First-principles data

r2SCAN + T-matrix and Boltzmann transport run on 3C-silicon carbide, yttrium incorporated on the carbon sublattice, Y relaxes away from the ideal site, net defect charge +3, phonon scattering by carriers not included (remark: this method missed its lab check on dopants that give free carriers; the defect's scattering is probably a little low; may not be converged in the phonon mesh; rough, as it's largely extrapolated to long waves) finished: κ_ph (T = 300 K, n_def = 1 × 10²¹ cm⁻³) = 49.7 W/m-K